Within r²SCAN, V₂AlC MAX phase in P6₃/mmc, no. 194 (uniaxial [112̄0] strain of +1.2%) is found to have a volume per atom of 11.9 Å^3/atom. GeZn₄O₅ in R3m, no. 160 was studied in GGA-PBE (remark: doubtful: the gap is so narrow that the bands may be inverted), where its average electron effective mass equals 0.20 m0. Within GGA-PBE, an atomically thin sheet of WTe₂ (both in-plane lattice constants changed by -0.75%) is found to have a mh* (harmonic average over directions) of 0.423 m0, a ΔE vs. the undeformed cell of 1.824 meV/atom and an average in-plane stress (tensile positive) of -0.804 N/m. VS₂ in P3̄m1, no. 164 was studied in PBE+D3(BJ), where its volume per atom equals 16.0 Å^3/atom. ordered Sn₁.₅Ge₀.₅SiN₄ in Pm, no. 6 (at a pressure of 4 GPa) was studied in r²SCAN, where its volume per atom equals 13.1 Å^3/atom. Fe₃Co₃Zn₂C₂ in P4mm, no. 99 (-2% (001) biaxial strain) was studied in SevenNet-l3i5 (machine-learned potential), where its ΔE vs. the undeformed cell equals 8.520 meV/atom and its mean in-plane stress (negative in compression) equals -6.673 GPa. AgAlSSe in Cc was studied in PBE0@PBE, where its calculated direct band gap equals 3.381 eV. Within r²SCAN, NiAl₇ in Cmmm, no. 65 is found to have a calculated band gap of 0.00 eV.